Computed values

free pair of neutral neon and tellurium atoms, lowest electronic state found, relative to the separate atoms by scalar-relativistic CCSD(T) (remark: not checked against measurements) => pair potential V(r) at r = 3 Å 0.080 eV, pair potential V(r) at r = 3.25 Å 0.028 eV
free pair of neutral iron and hafnium atoms, lowest electronic state found, relative to the separate atoms by scalar-relativistic CCSD(T) (remark: not checked against measurements; lacks spin-orbit coupling, which matters here) => pair potential V(r) at r = 1 Å 117.9 eV, pair potential V(r) at r = 1.4 Å 10.03 eV, pair potential V(r) at r = 1.6 Å 0.958 eV
free pair of neutral niobium and technetium atoms, lowest electronic state found, relative to the separate atoms by scalar-relativistic PBE0 (remark: not checked against measurements) => pair potential V(r) at r = 0.3 Å 10516.3 eV, pair potential V(r) at r = 0.35 Å 7149.0 eV, pair potential V(r) at r = 0.4 Å 5074.4 eV, pair potential V(r) at r = 0.45 Å 3556.1 eV, pair potential V(r) at r = 0.5 Å 2558.9 eV, pair potential V(r) at r = 0.6 Å 1438.2 eV
free pair of neutral silver and tin atoms, lowest electronic state found, relative to the separate atoms by scalar-relativistic LDA (remark: not checked against measurements) => pair potential V(r) at r = 1.4 Å 44.12 eV, pair potential V(r) at r = 1.5 Å 27.63 eV, pair potential V(r) at r = 1.6 Å 16.73 eV, pair potential V(r) at r = 1.8 Å 5.079 eV, pair potential V(r) at r = 2 Å 0.195 eV, pair potential V(r) at r = 2.2 Å -1.759 eV
free pair of neutral helium and technetium atoms, lowest electronic state found, relative to the separate atoms by scalar-relativistic CCSD(T) (remark: not checked against measurements) => pair potential V(r) at r = 2.2 Å 0.564 eV, pair potential V(r) at r = 2.4 Å 0.382 eV, pair potential V(r) at r = 2.6 Å 0.252 eV
free pair of neutral oxygen and cesium atoms, lowest electronic state found, relative to the separate atoms by scalar-relativistic CCSD(T) (remark: not checked against measurements) => pair potential V(r) at r = 0.5 Å 871.9 eV, pair potential V(r) at r = 0.6 Å 499.6 eV, pair potential V(r) at r = 0.7 Å 305.7 eV, pair potential V(r) at r = 0.8 Å 192.5 eV, pair potential V(r) at r = 0.9 Å 119.2 eV, pair potential V(r) at r = 1 Å 71.84 eV
an isolated pair of neutral H and Ag atoms, lowest electronic state found, relative to the separate atoms by scalar-relativistic ωB97M-V (remark: not checked against measurements) => pair potential V(r) at r = 0.6 Å 56.47 eV, pair potential V(r) at r = 0.7 Å 31.10 eV, pair potential V(r) at r = 0.8 Å 17.21 eV, pair potential V(r) at r = 0.9 Å 9.195 eV, pair potential V(r) at r = 1 Å 4.394 eV, pair potential V(r) at r = 1.1 Å 1.457 eV
free pair of neutral neon and silver atoms, lowest electronic state found, relative to the separate atoms by scalar-relativistic CCSD(T) (remark: not checked against measurements) => pair potential V(r) at r = 1.8 Å 2.456 eV, pair potential V(r) at r = 2 Å 1.149 eV, pair potential V(r) at r = 2.2 Å 0.566 eV, pair potential V(r) at r = 2.4 Å 0.289 eV, pair potential V(r) at r = 2.6 Å 0.149 eV, pair potential V(r) at r = 2.8 Å 0.076 eV
free pair of neutral titanium and cesium atoms, lowest electronic state found, relative to the separate atoms by scalar-relativistic PBE0 (remark: not checked against measurements) => pair potential V(r) at r = 1.3 Å 57.08 eV, pair potential V(r) at r = 1.4 Å 39.70 eV, pair potential V(r) at r = 1.5 Å 27.61 eV, pair potential V(r) at r = 1.6 Å 18.99 eV, pair potential V(r) at r = 1.8 Å 8.834 eV, pair potential V(r) at r = 2 Å 3.958 eV
free pair of neutral molybdenum and ruthenium atoms, lowest electronic state found, relative to the separate atoms by scalar-relativistic LDA (remark: not checked against measurements) => pair potential V(r) at r = 0.3 Å 10888.3 eV, pair potential V(r) at r = 0.35 Å 7444.0 eV, pair potential V(r) at r = 0.4 Å 5217.7 eV, pair potential V(r) at r = 0.45 Å 3663.7 eV, pair potential V(r) at r = 0.5 Å 2655.1 eV, pair potential V(r) at r = 0.6 Å 1503.3 eV
an isolated pair of neutral B atoms, lowest electronic state found, relative to the separate atoms by scalar-relativistic CCSD(T) (remark: not checked against measurements) => pair potential V(r) at r = 0.6 Å 52.93 eV, pair potential V(r) at r = 0.7 Å 34.85 eV, pair potential V(r) at r = 0.8 Å 22.65 eV, pair potential V(r) at r = 0.9 Å 14.04 eV, pair potential V(r) at r = 1 Å 8.279 eV, pair potential V(r) at r = 1.1 Å 3.313 eV
an isolated pair of neutral Ti and Te atoms, lowest electronic state found, relative to the separate atoms by scalar-relativistic CCSD(T) (remark: not checked against measurements) => pair potential V(r) at r = 1.2 Å 78.21 eV, pair potential V(r) at r = 1.5 Å 22.85 eV, pair potential V(r) at r = 1.6 Å 14.43 eV, pair potential V(r) at r = 1.8 Å 4.230 eV, pair potential V(r) at r = 2 Å -0.494 eV, pair potential V(r) at r = 2.2 Å -2.478 eV
free pair of neutral fluorine and barium atoms, lowest electronic state found, relative to the separate atoms by scalar-relativistic PBE0 (remark: not checked against measurements) => pair potential V(r) at r = 1.8 Å -4.651 eV
free pair of neutral krypton and lutetium atoms, lowest electronic state found, relative to the separate atoms by scalar-relativistic ωB97M-V (remark: not checked against measurements) => pair potential V(r) at r = 2.4 Å 1.507 eV, pair potential V(r) at r = 2.6 Å 0.812 eV, pair potential V(r) at r = 2.8 Å 0.452 eV, pair potential V(r) at r = 3 Å 0.255 eV, pair potential V(r) at r = 3.25 Å 0.120 eV, pair potential V(r) at r = 3.5 Å 0.046 eV
free pair of neutral phosphorus and ruthenium atoms, lowest electronic state found, relative to the separate atoms by scalar-relativistic ωB97M-V (remark: not checked against measurements) => pair potential V(r) at r = 1.1 Å 59.89 eV, pair potential V(r) at r = 1.2 Å 35.72 eV, pair potential V(r) at r = 1.3 Å 20.47 eV, pair potential V(r) at r = 1.4 Å 10.87 eV, pair potential V(r) at r = 1.5 Å 4.821 eV, pair potential V(r) at r = 1.6 Å 1.076 eV
an isolated pair of neutral H and Pb atoms, lowest electronic state found, relative to the separate atoms by scalar-relativistic PBE0 (remark: not checked against measurements; lacks spin-orbit coupling, which matters here) => pair potential V(r) at r = 1 Å 11.20 eV, pair potential V(r) at r = 1.1 Å 6.188 eV, pair potential V(r) at r = 1.2 Å 2.897 eV, pair potential V(r) at r = 1.3 Å 0.742 eV, pair potential V(r) at r = 1.4 Å -0.650 eV, pair potential V(r) at r = 1.5 Å -1.524 eV
single gas-phase pair of neutral Xe atoms, lowest electronic state found, relative to the separate atoms by scalar-relativistic r2SCAN (remark: this method missed its lab check on noble gases' repulsion below 80 eV) => pair potential V(r) at r = 0.35 Å 10358.9 eV, pair potential V(r) at r = 0.4 Å 7232.9 eV, pair potential V(r) at r = 0.45 Å 5189.4 eV, pair potential V(r) at r = 0.5 Å 3816.1 eV, pair potential V(r) at r = 0.6 Å 2115.2 eV, pair potential V(r) at r = 0.7 Å 1283.5 eV
free pair of neutral arsenic and krypton atoms, lowest electronic state found, relative to the separate atoms by scalar-relativistic PBE0 (remark: not checked against measurements) => pair potential V(r) at r = 3.5 Å 0.051 eV, pair potential V(r) at r = 3.75 Å 0.017 eV
free pair of neutral silicon and hafnium atoms, lowest electronic state found, relative to the separate atoms by scalar-relativistic Hartree-Fock (remark: not checked against measurements) => pair potential V(r) at r = 0.25 Å 9480.5 eV, pair potential V(r) at r = 0.3 Å 6004.7 eV, pair potential V(r) at r = 0.35 Å 4005.1 eV, pair potential V(r) at r = 0.4 Å 2785.1 eV, pair potential V(r) at r = 0.45 Å 1988.1 eV, pair potential V(r) at r = 0.5 Å 1438.1 eV
free pair of neutral nitrogen and phosphorus atoms, lowest electronic state found, relative to the separate atoms by scalar-relativistic PBE0 (remark: not checked against measurements) => pair potential V(r) at r = 0.1 Å 7976.2 eV, pair potential V(r) at r = 0.125 Å 5606.2 eV, pair potential V(r) at r = 0.15 Å 4150.1 eV, pair potential V(r) at r = 0.2 Å 2514.2 eV, pair potential V(r) at r = 0.25 Å 1630.3 eV, pair potential V(r) at r = 0.3 Å 1092.2 eV
free pair of neutral nitrogen and nickel atoms, lowest electronic state found, relative to the separate atoms by scalar-relativistic PBE0 (remark: not checked against measurements) => pair potential V(r) at r = 0.9 Å 33.05 eV, pair potential V(r) at r = 1 Å 17.96 eV, pair potential V(r) at r = 1.1 Å 8.799 eV, pair potential V(r) at r = 1.2 Å 3.328 eV, pair potential V(r) at r = 1.3 Å 0.232 eV, pair potential V(r) at r = 1.4 Å -1.362 eV
free pair of neutral titanium and lead atoms, lowest electronic state found, relative to the separate atoms by scalar-relativistic MP2 (remark: not checked against measurements) => pair potential V(r) at r = 0.45 Å 3282.1 eV, pair potential V(r) at r = 0.5 Å 2393.3 eV, pair potential V(r) at r = 0.6 Å 1339.1 eV, pair potential V(r) at r = 0.7 Å 770.8 eV, pair potential V(r) at r = 0.8 Å 464.3 eV, pair potential V(r) at r = 0.9 Å 292.2 eV
free pair of neutral titanium and zirconium atoms, lowest electronic state found, relative to the separate atoms by scalar-relativistic MP2 (remark: not checked against measurements) => pair potential V(r) at r = 0.35 Å 4172.8 eV, pair potential V(r) at r = 0.4 Å 2871.9 eV, pair potential V(r) at r = 0.45 Å 2051.3 eV, pair potential V(r) at r = 0.5 Å 1509.7 eV, pair potential V(r) at r = 0.6 Å 864.3 eV, pair potential V(r) at r = 0.7 Å 516.5 eV
free pair of neutral nitrogen and scandium atoms, lowest electronic state found, relative to the separate atoms by scalar-relativistic LDA (remark: not checked against measurements) => pair potential V(r) at r = 0.9 Å 32.21 eV, pair potential V(r) at r = 1 Å 15.74 eV, pair potential V(r) at r = 1.1 Å 6.396 eV, pair potential V(r) at r = 1.2 Å 0.860 eV, pair potential V(r) at r = 1.3 Å -2.536 eV, pair potential V(r) at r = 1.4 Å -4.567 eV
free pair of neutral lithium and scandium atoms, lowest electronic state found, relative to the separate atoms by scalar-relativistic PBE0 (remark: not checked against measurements) => pair potential V(r) at r = 1.3 Å 6.130 eV, pair potential V(r) at r = 1.4 Å 4.271 eV, pair potential V(r) at r = 1.5 Å 3.058 eV, pair potential V(r) at r = 1.6 Å 2.219 eV, pair potential V(r) at r = 1.8 Å 1.109 eV, pair potential V(r) at r = 2 Å 0.401 eV
free pair of neutral hydrogen and bromine atoms, lowest electronic state found, relative to the separate atoms by scalar-relativistic ωB97M-V (remark: not checked against measurements) => pair potential V(r) at r = 0.25 Å 447.9 eV, pair potential V(r) at r = 0.3 Å 295.4 eV, pair potential V(r) at r = 0.35 Å 205.7 eV, pair potential V(r) at r = 0.4 Å 149.3 eV, pair potential V(r) at r = 0.45 Å 111.1 eV, pair potential V(r) at r = 0.5 Å 83.80 eV
free pair of neutral iron and mercury atoms, lowest electronic state found, relative to the separate atoms by scalar-relativistic ωB97M-V (remark: not checked against measurements) => pair potential V(r) at r = 1.4 Å 34.21 eV, pair potential V(r) at r = 1.5 Å 23.05 eV, pair potential V(r) at r = 1.6 Å 15.41 eV, pair potential V(r) at r = 1.8 Å 6.865 eV, pair potential V(r) at r = 2 Å 2.977 eV, pair potential V(r) at r = 2.2 Å 1.268 eV
free pair of neutral potassium and indium atoms, lowest electronic state found, relative to the separate atoms by scalar-relativistic r2SCAN (remark: not checked against measurements) => pair potential V(r) at r = 1.2 Å 69.13 eV, pair potential V(r) at r = 1.3 Å 47.98 eV, pair potential V(r) at r = 1.4 Å 33.41 eV, pair potential V(r) at r = 1.5 Å 23.37 eV, pair potential V(r) at r = 1.6 Å 16.44 eV, pair potential V(r) at r = 1.8 Å 8.254 eV
free pair of neutral sodium and rhenium atoms, lowest electronic state found, relative to the separate atoms by scalar-relativistic r2SCAN (remark: not checked against measurements; lacks spin-orbit coupling, which matters here) => pair potential V(r) at r = 2.6 Å -0.268 eV
free pair of neutral technetium and tantalum atoms, lowest electronic state found, relative to the separate atoms by scalar-relativistic ωB97M-V (remark: not checked against measurements; lacks spin-orbit coupling, which matters here) => pair potential V(r) at r = 1.8 Å -2.734 eV, pair potential V(r) at r = 2 Å -3.451 eV
free pair of neutral niobium and antimony atoms, lowest electronic state found, relative to the separate atoms by scalar-relativistic ωB97M-V (remark: not checked against measurements) => pair potential V(r) at r = 0.8 Å 603.3 eV, pair potential V(r) at r = 0.9 Å 375.4 eV, pair potential V(r) at r = 1 Å 243.9 eV, pair potential V(r) at r = 1.1 Å 162.6 eV, pair potential V(r) at r = 1.2 Å 109.7 eV, pair potential V(r) at r = 1.3 Å 74.30 eV
free pair of neutral phosphorus and antimony atoms, lowest electronic state found, relative to the separate atoms by scalar-relativistic CCSD(T) (remark: not checked against measurements) => pair potential V(r) at r = 0.7 Å 509.5 eV, pair potential V(r) at r = 0.8 Å 309.0 eV, pair potential V(r) at r = 0.9 Å 193.2 eV, pair potential V(r) at r = 1 Å 125.2 eV, pair potential V(r) at r = 1.1 Å 83.29 eV, pair potential V(r) at r = 1.2 Å 55.88 eV